Relaxed structures from a DFT study of these cases:
- an O vacancy with 2 N in place of 2 O beside it near the interface of orthorhombic Hf0.5Zr0.5O2(100) on amorphous SiO2
- an O vacancy near the interface of orthorhombic Hf0.5Zr0.5O2(100) on amorphous SiO2

They can include metastable forms and reference structures, such as a clean host or a free molecule. Learned potentials proposed many of the starting structures, and made any amorphous part.

A periodic cell (Hf25N2O171Si37Zr25, charge -2), relaxed in r2SCAN:
260
Lattice="11.3069 0 0 0.0483 11.343 0 0 0 25.8547" pbc="T T T"
O 9.671 7.985 0.001
O 11.194 10.254 0.017
O 6.725 1.041 0.151
O 2.858 6.005 0.154
O 4.932 7.643 0.225
O 7.25 8.837 0.238
O 9.302 1.852 0.253
O 0.334 6.779 0.302
O 4.87 4.106 0.382
O 2.439 10.928 0.372
Zr 9.106 4.106 0.936
Zr 2.408 1.833 0.953
Hf 1.081 4.97 0.969
Hf 3.544 9.326 1.118
Zr 11.283 8.598 1.196
Hf 5.896 2.763 1.349
Zr 4.633 5.829 1.295
Zr 6.833 10.681 1.298
Hf 10.457 0.597 1.436
Hf 8.215 7.387 1.393
O 8.797 10.725 1.725
O 4.245 1.572 1.756
O 10.909 3.652 1.799
O 6.592 6.174 1.83
O 1.846 8.435 1.876
O 0.936 1.064 2.444
O 7.684 3.295 2.406
O 2.017 3.393 2.411
O 5.306 10.067 2.415
O 8.893 5.589 2.544
O 9.899 7.908 2.549
O 3.188 5.568 2.643
O 6.477 1.002 2.735
O 4.146 7.899 2.651
O 11.019 10.224 2.694
O 0.688 6.097 2.899
O 7.471 8.676 2.938
O 5.28 4.012 2.973
O 2.999 10.691 3.012
O 9.774 1.592 3.093
Zr 4.601 0.492 3.64
Zr 0.258 2.817 3.626
Zr 7.064 5.084 3.634
Zr 2.413 7.328 3.64
Zr 9.261 9.676 3.744
Hf 7.948 1.778 4.037
Hf 3.42 4.056 4.007
Hf 10.306 6.277 4.007
Hf 5.639 8.581 3.976
Hf 1.244 10.86 4.001
O 3.475 1.962 4.422
O 5.825 6.513 4.423
O 10.321 4.205 4.475
O 1.221 8.783 4.496
O 8.072 11.069 4.533
O 0.498 1.257 5.027
O 7.29 3.522 5.045
O 9.559 8.067 5.03
O 5.04 10.32 5.036
O 2.748 5.792 5.092
O 1.668 3.537 5.182
O 8.476 5.78 5.16
O 3.922 8.058 5.229
O 6.163 1.269 5.308
O 10.697 10.36 5.321
O 4.663 4.205 5.682
O 0.177 6.508 5.683
O 6.948 8.793 5.653
O 2.458 11.067 5.707
O 9.157 1.953 5.762
Zr 2.303 1.789 6.301
Zr 9.104 4.03 6.295
Zr 4.58 6.316 6.266
Zr 11.332 8.632 6.349
Zr 6.828 10.884 6.334
Hf 8.114 7.362 6.535
Hf 1.369 5.12 6.622
Hf 3.589 9.657 6.617
Hf 10.347 0.571 6.727
Hf 5.855 2.844 6.674
O 6.436 6.113 7.018
O 10.959 3.951 7.104
O 1.905 8.502 7.106
O 4.15 1.673 7.165
O 8.638 10.782 7.223
O 0.83 1.127 7.614
O 3.154 5.632 7.646
O 9.842 7.921 7.603
O 7.635 3.408 7.723
O 5.325 10.205 7.65
O 2.011 3.389 7.842
O 8.794 5.644 7.779
O 4.302 7.938 7.801
O 6.547 1.169 7.947
O 10.999 10.22 7.976
O 7.422 8.315 8.242
O 0.759 6.237 8.293
O 9.734 1.759 8.422
O 5.26 3.953 8.384
O 3.024 10.713 8.405
Zr 0.194 2.884 8.908
Zr 6.962 5.219 8.891
Zr 2.544 7.391 8.855
Zr 4.781 0.563 9.016
Zr 8.794 9.677 9.026
Hf 10.22 6.403 9.118
Hf 5.68 8.75 9.239
Hf 3.451 3.991 9.293
Hf 1.199 10.766 9.295
Hf 7.923 1.976 9.4
O 5.717 6.597 9.642
O 10.245 4.311 9.737
O 1.275 8.695 9.685
O 3.542 1.996 9.845
O 0.527 1.225 10.129
O 2.754 5.792 10.219
O 9.704 8.15 10.176
O 8.519 0.035 10.267
O 7.279 3.725 10.425
O 8.432 5.997 10.359
O 1.58 3.532 10.461
O 3.909 8.154 10.463
O 4.965 10.362 10.53
O 6.156 1.42 10.559
O 7.279 9.013 10.715
O 11.308 6.426 10.944
O 11.063 10.295 10.862
O 4.635 4.297 11.054
O 2.462 11.04 11.141
O 9.129 2.281 11.197
Zr 4.5 6.414 11.416
Zr 6.764 10.951 11.442
Zr 9.085 4.326 11.51
Zr 0.247 8.416 11.513
Hf 10.299 0.668 11.621
Zr 2.243 1.714 11.598
Hf 8.343 7.602 11.734
Hf 1.34 5.165 11.816
O 6.453 6.547 12.103
Hf 5.829 3.112 12.248
Hf 3.558 9.659 12.176
O 1.979 8.446 12.308
O 10.884 3.987 12.462
O 4.073 1.571 12.713
N 0.489 1.395 12.751
O 2.991 6.048 12.771
O 9.868 8.496 12.803
O 8.878 5.975 13.002
N 2.019 3.518 13.119
O 4.677 7.918 13.123
O 5.261 10.595 13.098
O 9.409 11.018 13.1
O 6.519 1.353 13.161
O 7.452 4.027 13.242
O 7.313 8.595 13.289
Si 0.438 2.922 13.398
Si 6.189 7.486 13.467
O 0.703 6.163 13.552
Si 5.096 0.746 13.717
O 4.71 3.877 13.747
Si 9.927 9.717 13.899
O 2.802 10.26 14.004
Si 7.868 5.357 14.138
Si 2.149 6.44 14.183
Si 3.183 3.868 14.321
O 0.212 9.613 14.26
O 6.636 6.367 14.59
Si 1.751 9.394 14.838
O 11.132 2.988 14.878
O 2.229 7.838 14.957
O 2.784 5.257 15.113
O 9.012 9.565 15.218
O 4.888 0.992 15.329
O 2.95 2.692 15.454
O 8.696 5.147 15.523
O 0.232 0.515 15.948
Si 11.043 2.023 16.14
Si 4.177 2.112 16.299
O 1.637 9.782 16.439
O 9.474 1.905 16.535
O 9.677 7.439 16.542
O 5.121 3.416 16.603
Si 9.21 8.982 16.697
Si 9.43 5.863 16.782
O 10.796 5.076 17.141
Si 0.474 10.693 17.059
O 0.563 2.722 17.349
O 10.403 9.857 17.373
O 7.531 3.309 17.464
O 7.8 9.097 17.534
O 3.729 1.582 17.792
Si 8.719 2.335 17.881
Si 6.053 3.773 17.858
Si 11.119 3.874 18.184
O 8.627 5.742 18.17
O 6.09 5.335 18.32
O 0.816 0.068 18.467
O 8.126 1.022 18.606
O 9.776 3.168 18.803
Si 7.084 8.961 18.997
O 5.584 2.848 19.101
Si 7.381 5.93 19.142
O 5.455 9.043 19.193
Si 4.255 1.947 19.296
O 0.745 4.361 19.379
O 7.392 7.483 19.556
O 1.298 6.945 19.695
Si 8.449 0.184 19.944
O 7.717 10.117 19.935
Si 0.312 10.998 19.928
O 0.54 9.415 20.009
O 4.658 0.587 20.057
O 10.061 11.284 20.071
O 3.308 2.745 20.371
Si 1.208 5.488 20.4
O 3.058 8.799 20.43
O 7.538 5.091 20.51
Si 1.522 8.294 20.567
Si 4.665 8.826 20.616
O 2.677 5.181 20.966
O 0.984 0.451 21.119
O 8.018 1.076 21.197
O 5.113 4.412 21.257
Si 3.594 3.957 21.447
O 5.14 7.477 21.374
Si 4.675 0.224 21.643
O 0.198 5.568 21.664
O 5.075 10.002 21.654
Si 6.61 4.674 21.766
O 1.01 8.012 22.083
O 3.26 0.466 22.324
Si 7.243 1.725 22.423
O 7.23 3.329 22.381
Si 1.687 0.676 22.546
O 5.745 1.124 22.451
Si 0.439 6.675 22.833
O 6.515 5.852 22.872
Si 5.439 7.067 22.917
O 3.372 3.681 23.03
O 1.384 2.155 23.128
O 4.079 6.678 23.671
O 10.382 6.788 23.678
O 6.117 8.294 23.742
O 1.245 10.937 23.658
O 8.062 1.359 23.77
O 1.613 6.268 23.839
Si 2.497 2.857 24.131
Si 2.817 6.969 24.687
O 3.292 1.722 24.939
O 2.656 8.498 25.168
Si 7.917 1.876 25.278
Si 10.181 6.442 25.271
Si 5.85 8.695 25.272
Si 1.14 11.098 25.255
O 1.864 3.589 25.476
O 10.682 4.797 25.511
O 7.431 3.383 25.617
O 5.183 10.116 25.667
O 0.581 1.222 25.765
O 8.63 5.891 25.792

A periodic cell (Hf25N2O171Si37Zr25, charge -2), relaxed in r2SCAN:
260
Lattice="11.3069 0 0 0.0483 11.343 0 0 0 25.8547" pbc="T T T"
O 9.708 7.991 0.011
O 11.207 10.259 0.045
O 2.905 6.002 0.132
O 6.746 1.069 0.164
O 4.973 7.643 0.22
O 7.287 8.851 0.233
O 9.321 1.895 0.293
O 0.384 6.801 0.295
O 4.887 4.118 0.39
O 2.465 10.916 0.378
Zr 2.421 1.851 0.972
Zr 9.124 4.144 0.974
Hf 1.123 4.998 0.987
Hf 3.576 9.293 1.059
Zr 11.301 8.603 1.222
Zr 4.655 5.834 1.307
Zr 6.841 10.694 1.296
Hf 5.916 2.789 1.377
Hf 8.233 7.408 1.402
Hf 10.469 0.618 1.463
O 8.806 10.757 1.739
O 4.254 1.605 1.774
O 10.928 3.703 1.84
O 6.612 6.195 1.841
O 1.884 8.448 1.855
O 7.692 3.329 2.442
O 2.029 3.414 2.427
O 5.303 10.096 2.4
O 0.941 1.101 2.485
O 3.164 5.592 2.625
O 8.903 5.623 2.579
O 9.899 7.942 2.57
O 6.483 1.032 2.747
O 4.171 7.915 2.653
O 11.04 10.248 2.701
O 0.686 6.156 2.916
O 7.473 8.709 2.939
O 5.278 4.066 2.979
O 9.789 1.626 3.122
O 3.005 10.737 3.055
Zr 4.596 0.523 3.646
Zr 0.257 2.865 3.647
Zr 2.432 7.352 3.638
Zr 7.067 5.134 3.672
Zr 9.274 9.716 3.758
Hf 3.42 4.099 4.02
Hf 10.303 6.322 4.038
Hf 5.652 8.61 3.983
Hf 1.255 10.901 4.025
Hf 7.947 1.825 4.054
O 3.484 2.006 4.447
O 5.819 6.549 4.441
O 10.323 4.254 4.516
O 1.23 8.805 4.476
O 8.084 11.112 4.527
O 5.057 10.358 5.046
O 0.502 1.307 5.089
O 7.291 3.576 5.066
O 2.75 5.831 5.099
O 9.57 8.113 5.065
O 1.666 3.581 5.193
O 8.47 5.853 5.213
O 6.189 1.31 5.33
O 3.948 8.099 5.264
O 10.715 10.406 5.294
O 4.677 4.266 5.689
O 0.18 6.534 5.711
O 6.967 8.832 5.662
O 9.163 2.02 5.783
O 2.45 11.086 5.752
Zr 2.302 1.837 6.32
Zr 9.108 4.108 6.335
Zr 4.559 6.359 6.309
Zr 0.086 8.653 6.31
Zr 6.837 10.913 6.334
Hf 8.125 7.455 6.619
Hf 10.368 0.655 6.687
Hf 5.839 2.896 6.687
Hf 1.359 5.142 6.671
Hf 3.642 9.692 6.659
O 4.146 1.704 7.132
O 6.426 6.263 7.078
O 1.943 8.527 7.09
O 10.951 3.961 7.178
O 8.682 10.839 7.179
O 0.842 1.159 7.731
O 7.629 3.443 7.715
O 3.118 5.698 7.667
O 9.901 7.983 7.652
O 5.406 10.227 7.68
O 2.027 3.395 7.835
O 8.775 5.726 7.83
O 11.071 10.246 7.843
O 4.275 7.992 7.889
O 6.501 1.181 7.988
O 0.741 6.259 8.336
O 7.509 8.564 8.339
O 5.216 4.008 8.371
O 3.04 10.792 8.417
O 9.763 1.706 8.488
Zr 6.918 5.26 8.917
Zr 2.505 7.416 8.913
Zr 9.241 9.745 8.921
Zr 4.685 0.686 9.027
Zr 0.218 2.901 9.017
Hf 10.221 6.435 9.226
Hf 1.208 10.892 9.244
Hf 5.694 8.715 9.332
Hf 7.898 1.963 9.354
Hf 3.384 3.986 9.397
O 1.161 8.747 9.574
O 5.673 6.618 9.684
O 10.167 4.35 9.759
O 3.539 2.034 9.867
O 8.242 11.287 9.989
O 9.648 8.182 10.246
O 1.449 3.785 10.35
O 2.762 5.868 10.281
O 10.675 10.426 10.348
O 5.134 10.475 10.313
O 0.65 1.218 10.435
O 7.227 3.748 10.373
O 8.38 6.062 10.405
O 6.17 1.476 10.648
O 3.939 8.211 10.602
O 11.321 6.541 11.046
O 7.04 8.955 10.963
O 4.655 4.311 11.068
O 9.032 2.247 11.152
O 2.147 10.497 11.157
Zr 8.954 4.337 11.464
Zr 4.423 6.379 11.497
Zr 0.296 8.746 11.461
Hf 9.885 0.474 11.657
Zr 6.741 10.969 11.683
Hf 1.186 5.171 11.885
Hf 8.314 7.642 11.883
Hf 5.821 3.016 12.129
O 6.394 6.436 12.15
Zr 1.539 0.78 12.331
O 10.723 4 12.444
O 1.915 8.138 12.352
Hf 3.468 9.419 12.425
O 8.463 11.065 12.644
O 9.952 8.518 12.825
O 2.972 5.719 12.884
O 8.778 5.88 13.011
N 11.325 10.707 12.952
O 3.431 0.486 13.066
O 6.03 1.205 13.13
N 1.7 2.904 13.119
Si 11.303 2.683 13.23
O 7.39 3.858 13.216
O 5.352 10.238 13.207
O 4.611 7.701 13.262
O 4.393 3.198 13.526
Si 6.137 7.253 13.579
O 7.34 8.285 13.594
O 0.715 5.772 13.799
Si 4.853 0.338 13.856
Si 10.495 9.591 13.971
Si 7.802 5.183 14.131
Si 2.936 3.26 14.243
O 2.822 9.664 14.319
Si 2.194 5.95 14.369
O 6.479 6.03 14.631
O 10.782 2.562 14.769
O 0.325 8.771 14.801
O 2.741 4.63 15.13
O 9.317 9.791 15.106
O 2.426 7.246 15.31
Si 1.879 8.78 15.256
O 4.849 0.596 15.472
O 2.827 2.139 15.451
O 8.696 4.992 15.465
O 0.384 0.278 15.979
Si 10.996 1.736 16.126
Si 4.105 1.776 16.343
O 9.481 7.421 16.352
O 5.032 3.122 16.495
Si 9.239 9.026 16.542
O 9.499 1.452 16.691
Si 9.413 5.836 16.655
O 1.772 9.461 16.758
O 10.821 5.108 17.008
Si 0.57 10.476 17.146
O 0.494 2.679 17.182
O 7.49 3.067 17.276
O 7.798 9.217 17.354
O 10.46 9.688 17.41
Si 6.023 3.582 17.682
O 3.699 1.376 17.881
Si 8.689 2.184 17.868
Si 11.085 3.861 18.023
O 8.637 5.628 18.05
O 6.09 5.169 18.051
O 0.904 11.324 18.499
O 9.734 3.165 18.64
O 8.027 1.039 18.788
Si 7.088 8.956 18.818
Si 7.318 5.834 18.914
O 5.552 2.802 19.021
O 7.269 7.408 19.198
O 5.478 9.126 19.16
Si 4.273 1.864 19.328
O 0.678 4.355 19.258
O 1.309 6.92 19.668
O 7.835 9.953 19.854
Si 8.456 0.069 19.997
Si 0.333 10.962 19.964
O 4.771 0.576 20.148
O 0.558 9.383 20.091
O 10.086 11.288 20.055
O 7.439 5.089 20.34
Si 1.166 5.442 20.323
O 3.298 2.654 20.38
O 3.108 8.755 20.405
Si 1.573 8.249 20.564
Si 4.721 8.832 20.59
O 2.624 5.087 20.893
O 0.99 0.443 21.146
O 5.07 4.371 21.201
O 5.23 7.476 21.325
O 7.995 0.776 21.352
Si 3.561 3.902 21.42
Si 6.591 4.622 21.63
O 0.188 5.535 21.621
Si 4.708 0.194 21.724
O 5.094 9.966 21.694
O 1.101 7.937 22.087
O 7.253 3.25 22.156
O 3.268 0.43 22.354
Si 7.251 1.667 22.438
Si 1.697 0.659 22.57
O 5.746 1.094 22.579
O 6.538 5.774 22.775
Si 0.48 6.612 22.814
Si 5.498 7.023 22.866
O 3.363 3.67 23.017
O 1.391 2.139 23.153
O 4.122 6.661 23.616
O 10.435 6.765 23.678
O 6.197 8.212 23.738
O 1.244 10.928 23.685
O 8.102 1.463 23.798
O 1.653 6.19 23.823
Si 2.503 2.858 24.142
Si 2.86 6.934 24.641
O 3.304 1.734 24.959
O 2.71 8.469 25.121
Si 5.901 8.677 25.247
Si 7.937 1.925 25.313
Si 10.222 6.452 25.279
Si 1.152 11.098 25.28
O 1.874 3.595 25.492
O 10.709 4.813 25.546
O 5.225 10.102 25.621
O 7.443 3.424 25.664
O 0.6 1.222 25.798
O 8.66 5.91 25.808

A periodic cell (Hf25N2O171Si37Zr25, charge +5, net moment 1 μB), relaxed in r2SCAN:
260
Lattice="11.3069 0 0 0.0483 11.343 0 0 0 25.8547" pbc="T T T"
O 6.74 1.05 0.141
O 2.847 5.986 0.134
O 11.196 10.277 0.064
O 4.945 7.661 0.206
O 7.268 8.829 0.23
O 9.318 1.848 0.279
O 0.354 6.769 0.29
O 2.494 10.953 0.318
O 4.893 4.096 0.38
Zr 9.139 4.076 0.91
Zr 2.366 1.789 1.044
Hf 1.111 4.996 0.963
Hf 3.559 9.249 0.963
Zr 4.644 5.828 1.228
Zr 11.281 8.581 1.16
Zr 6.824 10.673 1.233
Hf 5.943 2.756 1.316
Hf 8.235 7.369 1.334
Hf 10.45 0.586 1.429
O 4.251 1.575 1.736
O 8.795 10.725 1.742
O 10.944 3.65 1.832
O 6.598 6.171 1.819
O 1.856 8.472 1.873
O 7.704 3.306 2.419
O 2.05 3.363 2.45
O 5.315 10.102 2.398
O 0.926 1.069 2.476
O 9.898 7.906 2.525
O 3.2 5.569 2.618
O 8.907 5.583 2.559
O 4.167 7.913 2.615
O 6.507 1.022 2.74
O 11.026 10.215 2.715
O 0.701 6.107 2.899
O 7.483 8.664 2.939
O 5.296 3.998 2.998
O 9.796 1.596 3.144
O 3.001 10.769 3.068
Zr 4.612 0.518 3.593
Zr 0.247 2.838 3.618
Zr 7.061 5.103 3.588
Zr 2.433 7.336 3.56
Zr 9.242 9.675 3.681
Hf 5.644 8.604 3.91
Hf 7.959 1.801 4.01
Hf 3.442 4.07 3.978
Hf 10.293 6.298 3.966
Hf 1.256 10.852 3.991
O 5.82 6.538 4.433
O 3.491 1.982 4.483
O 10.324 4.224 4.519
O 1.248 8.772 4.505
O 8.126 11.104 4.562
O 9.588 8.079 5.026
O 5.063 10.351 5.035
O 0.506 1.263 5.082
O 7.326 3.544 5.062
O 2.765 5.817 5.095
O 1.66 3.564 5.207
O 8.46 5.83 5.177
O 3.939 8.102 5.228
O 6.188 1.293 5.326
O 10.72 10.353 5.335
O 6.975 8.834 5.645
O 4.692 4.259 5.7
O 0.167 6.5 5.717
O 2.43 11.075 5.78
O 9.191 1.992 5.888
Zr 9.119 4.096 6.249
Zr 4.601 6.361 6.205
Zr 2.292 1.812 6.26
Zr 0.095 8.588 6.27
Zr 6.865 10.886 6.261
Hf 8.137 7.43 6.513
Hf 10.393 0.545 6.618
Hf 5.877 2.895 6.599
Hf 1.412 5.15 6.602
Hf 3.655 9.681 6.574
O 6.438 6.246 7.071
O 1.943 8.53 7.125
O 4.141 1.739 7.173
O 10.955 3.981 7.2
O 8.672 10.858 7.257
O 9.876 7.98 7.626
O 7.659 3.457 7.727
O 3.186 5.686 7.681
O 5.396 10.256 7.682
O 0.766 1.188 7.751
O 2.071 3.419 7.844
O 8.805 5.705 7.806
O 4.306 8.004 7.84
O 6.509 1.187 7.97
O 11.03 10.24 7.973
O 7.498 8.53 8.281
O 5.309 3.958 8.4
O 0.784 6.268 8.359
O 3.036 10.814 8.421
Zr 2.548 7.468 8.844
Zr 4.695 0.671 8.891
Zr 0.262 2.998 8.897
Zr 6.957 5.317 8.873
Zr 9.157 9.669 8.899
O 9.765 1.722 8.955
Hf 10.224 6.38 9.133
Hf 7.714 2.115 9.333
Hf 3.51 4.122 9.252
Hf 5.684 8.718 9.252
Hf 1.245 10.872 9.284
O 5.673 6.65 9.691
O 1.281 8.832 9.682
O 10.297 4.353 9.85
O 3.538 2.025 9.941
O 8.235 0.047 10.08
O 2.771 5.873 10.237
O 9.686 8.114 10.181
O 5.165 10.501 10.314
O 0.574 1.372 10.44
O 1.669 3.609 10.402
O 7.22 3.858 10.401
O 8.413 6.045 10.394
O 6.108 1.515 10.579
O 3.918 8.253 10.571
O 10.747 10.387 10.598
O 7.206 9.123 10.761
Hf 9.956 0.894 10.88
O 4.621 4.338 11.092
O 0.032 6.512 11.09
O 2.304 10.985 11.21
O 8.764 2.359 11.428
Zr 0.186 8.552 11.402
Zr 4.442 6.452 11.499
Zr 2.394 1.734 11.572
Zr 9.024 4.418 11.578
Zr 6.644 11.024 11.558
Hf 1.343 5.124 11.66
Hf 8.243 7.668 11.761
O 6.405 6.566 12.139
Hf 6.008 3.137 12.155
O 10.895 3.963 12.409
O 1.822 8.398 12.359
Hf 3.392 9.601 12.381
O 8.907 0.073 12.744
O 2.754 6.013 12.826
O 9.822 8.668 12.755
O 3.7 1.094 12.935
O 8.87 6.046 13.045
O 6.308 1.279 13.095
N 1.982 3.316 13.123
O 5.259 10.456 13.096
O 7.484 4.079 13.243
O 4.587 7.821 13.224
O 7.254 8.58 13.337
Si 6.135 7.464 13.549
O 4.719 3.478 13.609
N 9.791 11.135 13.618
Si 4.986 0.589 13.82
Si 0.449 3.719 13.784
O 0.695 5.337 14.157
Si 7.877 5.388 14.214
Si 10.036 9.402 14.182
O 2.782 9.908 14.248
Si 3.271 3.505 14.318
Si 2.197 6.042 14.405
O 0.248 9.189 14.528
O 6.604 6.338 14.636
O 11.072 2.596 14.656
O 3.1 4.932 15.116
O 2.121 7.449 15.122
Si 1.774 9.04 15.151
O 8.934 9.313 15.301
O 4.93 0.757 15.419
O 2.988 2.372 15.44
O 8.716 5.107 15.546
O 0.314 0.278 15.914
Si 11.057 1.78 16.072
Si 4.192 1.877 16.408
O 9.498 1.652 16.453
O 5.12 3.196 16.629
O 9.691 7.321 16.676
O 1.632 9.527 16.685
Si 9.449 5.738 16.881
Si 9.161 8.838 16.862
O 0.607 2.62 17.146
O 10.82 4.918 17.075
Si 0.465 10.554 17.162
O 7.552 3.042 17.425
O 10.357 9.777 17.404
O 7.754 8.988 17.629
Si 8.759 2.081 17.835
O 3.719 1.366 17.872
Si 6.098 3.546 17.881
Si 11.156 3.693 18.103
O 6.149 5.109 18.317
O 8.673 5.533 18.254
O 0.713 0.071 18.492
O 8.247 0.752 18.581
O 9.847 2.931 18.695
O 5.616 2.63 19.123
Si 7.071 8.828 19.119
Si 7.388 5.746 19.191
O 0.759 4.183 19.309
O 5.459 8.996 19.294
Si 4.255 1.794 19.371
O 1.113 6.821 19.585
O 7.349 7.307 19.558
O 0.551 9.338 19.911
Si 8.486 0.034 20.011
O 7.787 9.944 20.049
Si 0.318 10.917 19.977
O 4.606 0.476 20.216
O 3.279 2.676 20.34
Si 1.162 5.369 20.298
O 3.014 8.554 20.319
O 10.097 11.207 20.291
Si 1.458 8.148 20.456
O 7.553 4.923 20.566
Si 4.585 8.691 20.642
O 2.684 5.175 20.787
O 1.151 0.311 21.103
O 7.959 1.034 21.143
O 5.096 4.346 21.221
Si 3.562 3.953 21.324
O 5.139 7.357 21.375
O 0.228 5.394 21.632
Si 4.648 0.088 21.789
Si 6.581 4.543 21.796
O 4.805 9.834 21.778
O 0.965 7.887 21.989
Si 7.242 1.583 22.443
O 7.091 3.178 22.461
Si 1.701 0.599 22.565
O 3.31 0.553 22.567
O 5.827 0.826 22.601
Si 0.426 6.555 22.748
O 3.232 3.738 22.918
O 6.493 5.721 22.908
Si 5.464 6.967 22.903
O 1.309 2.062 23.177
O 10.386 6.685 23.634
O 4.099 6.639 23.698
O 6.181 8.195 23.717
O 1.223 10.869 23.673
O 8.153 1.294 23.772
O 1.593 6.202 23.808
Si 2.416 2.904 24.002
Si 2.796 6.915 24.619
O 3.404 1.913 24.924
O 2.633 8.448 25.148
Si 7.953 1.859 25.242
Si 10.214 6.409 25.223
Si 5.896 8.669 25.204
Si 1.138 11.085 25.249
O 1.932 3.512 25.477
O 10.746 4.76 25.528
O 7.466 3.366 25.622
O 5.216 10.094 25.605
O 0.619 1.218 25.791
O 8.68 5.853 25.797
O 9.695 7.96 25.813
